According to BEEF-vdW, the (001) surface of Cr2Ta2C3 (space group C2/m) (9.7 Å film) has a workfunction of 4.46 eV.
According to SG4, a (11-20)-oriented surface of trigonal Hf₂VCN₂ (space group P3m1) (9.4 Å film) has a workfunction of 3.16 eV.
According to BEEF-vdW, a (11-20)-oriented surface of rhombohedral Ba₂AuSi (space group R3m) (8.9 Å film) has a workfunction of 2.74 eV.
According to HSEsol, the (110) surface of WFePt2 (space group P4/mmm) (5.8 Å film) has a workfunction of 4.85 eV.